Within r2SCAN, for the best-conducting or the mean polarisation, BiHgLi5 in R3m, rhombohedral (wavelength: 555, thickness: 10) (remark: above a zero of ε1 at 2.05 eV that is too damped to count) is found to have an energy of the first plasmon for the polarisation of highest conductivity or averaged over polarisations of 11.39 eV.
Within r2SCAN, for the best-conducting or the mean polarisation, Mg2PdHg in Fm-3m is found to have an energy of the first plasmon for the polarisation of highest conductivity or averaged over polarisations of 8.02 eV.
Within r2SCAN, for the best-conducting or the mean polarisation, Ir2Rh3Sc in R-3m, rhombohedral is found to have an energy of the first plasmon for the polarisation of highest conductivity or averaged over polarisations of 10.70 eV.
Within r2SCAN, for the best-conducting or the mean polarisation, Al8Au3Pt in Pm-3m, cubic is found to have an energy of the first plasmon for the polarisation of highest conductivity or averaged over polarisations of 2.53 eV.